Calculated properties

gas-phase reaction [ZnHMe]2 → 2 ZnHMe by r2SCAN-D4//PBE0-D3(BJ) (remark: not checked against measurements) => heat of dissociation at 298 K 44.5 kJ/mol
gas-phase reaction [InMe2(SH)]2 → 2 InMe2(SH) by PBE0-D3(BJ) (remark: not checked against measurements) => heat of dissociation at 298 K 141.2 kJ/mol, entropy of reaction at 298 K and 1 bar 208 J/(mol K)
gas-phase reaction [Sn(NMe2)2]2 → 2 Sn(NMe2)2 by CCSD(T)//PBE0-D3(BJ) (remark: not checked against measurements) => heat of dissociation at 298 K 140.2 kJ/mol
gas-phase reaction [YCl3]2 → 2 YCl3 by r2SCAN-D4//PBE0-D3(BJ) (remark: not checked against measurements) => heat of dissociation at 298 K 207.3 kJ/mol
the gas-phase reaction Nb2I10 → 2 NbI5 by RPBE//PBE0-D3(BJ) (remark: not checked against measurements) => 298 K dissociation enthalpy -32.3 kJ/mol
gas-phase reaction Rh2Cl2(PF3)4 → 2 RhCl(PF3)2 by rev-vdW-DF2//PBE0-D3(BJ) (remark: not checked against measurements) => 298 K dissociation enthalpy 203.9 kJ/mol
gas-phase reaction [GaH2(vinyl)]2 → 2 GaH2(vinyl) by PBE0-D3(BJ) (remark: not checked against measurements) => heat of dissociation at 298 K 95.6 kJ/mol, entropy of reaction at 298 K and 1 bar 179 J/(mol K)
the gas-phase reaction [InCl2(NH2)]2 → 2 InCl2(NH2) by CCSD(T)//PBE0-D3(BJ) (remark: not checked against measurements) => heat of dissociation at 298 K 243.2 kJ/mol
gas-phase reaction [Ga(NEtMe)]2 → 2 Ga(NEtMe) by ωB97M-V//PBE0-D3(BJ) (remark: not checked against measurements) => heat of dissociation at 298 K 87.5 kJ/mol, ΔGr at 298 K and 1 bar 30 kJ/mol, ΔGr at 500 K and 1 bar -11 kJ/mol, ΔGr at 700 K and 1 bar -51 kJ/mol
gas-phase reaction [TaBr5]2 → 2 TaBr5 by PBE0-D3(BJ) (remark: not checked against measurements) => heat of dissociation at 298 K 60.2 kJ/mol, entropy of reaction at 298 K and 1 bar 196 J/(mol K)
the gas-phase reaction [Y(SiH3)3]2 → 2 Y(SiH3)3 by r2SCAN-D4//PBE0-D3(BJ) (remark: not checked against measurements) => heat of dissociation at 298 K 369.5 kJ/mol
the gas-phase reaction [VH4]2 → 2 VH4 by CCSD(T)//PBE0-D3(BJ) (remark: not checked against measurements; a large T1 diagnostic; a species has a lower, rearranged form) => heat of dissociation at 298 K 291.2 kJ/mol
gas-phase reaction [BaCl2]2 → 2 BaCl2 by ωB97M-V//PBE0-D3(BJ) (remark: not checked against measurements) => heat of dissociation at 298 K 233.2 kJ/mol, ΔGr at 298 K and 1 bar 181 kJ/mol, ΔGr at 500 K and 1 bar 143 kJ/mol, ΔGr at 700 K and 1 bar 106 kJ/mol
gas-phase reaction [Y(NHtBu)3]2 → 2 Y(NHtBu)3 by ωB97M-V//PBE0-D3(BJ) (remark: not checked against measurements) => heat of dissociation at 298 K 259.9 kJ/mol, ΔGr at 298 K and 1 bar 201 kJ/mol, ΔGr at 500 K and 1 bar 158 kJ/mol, ΔGr at 700 K and 1 bar 116 kJ/mol
gas-phase reaction [BH2(NMe2)]2 → 2 BH2(NMe2) by ωB97M(2)//PBE0-D3(BJ) (remark: not checked against measurements) => heat of dissociation at 298 K 82.8 kJ/mol
gas-phase reaction [Lu(OiPr)3]2 → 2 Lu(OiPr)3 by ωB97M(2)//PBE0-D3(BJ) (remark: not checked against measurements) => heat of dissociation at 298 K 319.4 kJ/mol